Calculations on the (110) surface of Hf2CrRh (P4/mmm) (4.5 Å film) with HISS yield a density of states within about 0.2 eV of the Fermi level of 0.546 states/eV per atom, a spin polarisation near the Fermi level of -33.71 % and a largest spin moment on one atom of 3.789 μB.

With HSE06, we obtain for a Ta₅Cr(010) slab (No. 65) (d_slab = 13.6 Å) a work function of 4.93 eV.